DFT results

compound & space group & theory & average DOS within approximately ±0.4 eV of the Fermi level [states/eV per atom] \\
\hline
Hf3Ti3N4 & R32 & DFT-PBEsol & 0.475 \\